Simulation summary

## AgAlSn [F-43m, cubic]
PBEsol results
DOS within ~0.2 eV of E_F: 0.331 states/eV per atom
⟨v_F⟩: 11.02 10⁵ m/s
G_VRH: 13.84 GPa
polycrystalline Young's modulus (Hill): 39.08 GPa
elastic tensor component C11: 86.35 GPa
elastic tensor component C12: 67.77 GPa

## ordered PbS0.5Te0.5 [R-3m, rhombohedral]
PBEsol results
theoretical min. direct gap: 0.439 eV

## NiCu2 [I4/mmm, tetragonal], -2.4% uniaxial deformation along [110]
PET-OMAD-S (machine-learned potential) results
remark: without LO-TO splitting
highest Γ-point phonon frequency: 256 1/cm

## In3Li [Pm-3m, cubic], same cell size and shape as In3Ga
r²SCAN results
mean free path of electrons at room temperature: 7.386 nm

## K2GeBr4 [C2/m]
PBEsol results
average high-frequency dielectric constant: 4.093
polarization-averaged long-wavelength refractive index: 2.023

## In6GaP2As5 [R3m, rhombohedral]
PET-OMAD-S (machine-learned potential) results
remark: without LO-TO splitting
highest Γ-point phonon frequency: 318 1/cm

## V4ZnC2P [P-6m2, hexagonal]
PBEsol results
cell volume per atom: 11.2 Å³ per atom

## ordered Al0.5Sc0.5N [C2/m, monoclinic], (100) in-plane biaxial strain of +3%
r2SCAN-L results
ΔE vs. the undeformed cell: 27.39 meV/atom
direction-averaged in-plane stress σ_ip (positive for tension): 14.47 GPa

## ordered InP0.5Sb0.5 [P3m1, trigonal]
MACE-MPA-0 (machine-learned potential) results
remark: without LO-TO splitting
highest Γ-point phonon frequency: 314 1/cm

## ordered Ir3Si0.5Ge0.5 [I-42m, tetragonal]
vdW-DF3-opt2 results
theoretical bandgap: 0.00 eV

## Na5PS [P4/mmm, tetragonal]
SCAN results
cell volume per atom: 21.4 Å³ per atom

## HfSn3O8 [P-4m2, tetragonal]
r²SCAN results
static dielectric constant ε_0: 9.5